zinc-blende GaSb | MACE-MPA-0 (machine-learned potential) | volume 30 Å^3/atom
SnInK (space group No. 216) | PET-MAD-S 1.6 (machine-learned potential) | volume 34 Å^3/atom
BiCo2Ti (space group No. 225), on the lattice of TiCo2Sn | PBEsol | net magnetic moment μ 0.0 μB/atom
Al3Ni2Co (space group No. 10) | PBE | formation energy per atom -0.6 eV/atom
Cd5HgS6 (space group P3m1) | LDA | calculated band gap 0.5 eV
w-BN (space group No. 186), -2.25% biaxial strain in the (0001) plane | PET-OMat-S (machine-learned potential) | minimum optical phonon frequency ω_min at the Γ point (imaginary modes negative) 460.6 cm⁻¹
Bi2TlRbO4 (space group No. 5), -2% uniaxial strain along [100] | MACE-MPA-0 (machine-learned potential) | energy difference ΔE with respect to the unstrained lattice 0.585 meV atom⁻¹ | σ (uniaxial, tension positive) -0.431 GPa
Cr2CN (space group P-6m2), -1.2% biaxial strain in the (10-10) plane | PBEsol | calculated band gap 0.0 eV
Cd6Se5Te (space group No. 146), +3% uniaxial strain along [0001] | PBEsol | volume 30 Å^3/atom
NbAlTe2 (space group No. 164) | MACE-MPA-0 (machine-learned potential) (remark: without LO-TO splitting) | top zone-centre optical mode 205 cm⁻¹
V2F (space group No. 69) | PBEsol | formation energy per atom -0.9 eV/atom
VCsF6 (space group No. 132) | PBE+U | highest spin magnetic moment among all atomic sites 0.000 Bohr magnetons
CdPbSTe (space group R3m) | PBEsol | volume 26 Å^3/atom
ordered In0.5Al0.5P (space group No. 115), +1% uniaxial strain along [110], other dimensions held | MS2 | energy difference ΔE with respect to the unstrained lattice 0.787 meV atom⁻¹ | σ (uniaxial, tension positive) 1.152 GPa
NaCl-type SnAs | LDA | K0 76 GPa
Zn5PbS3Se3 (space group No. 156) | PBEsol | CBM effective mass 0.84 mₑ